[GGA-PBEsol] rhombohedral ScAuTe2 [R-3m]: ΔEf = -0.62 eV/atom
[r²SCAN] orthorhombic CsNa2H3 [Immm]: cell volume per atom = 19.6 Å³ per atom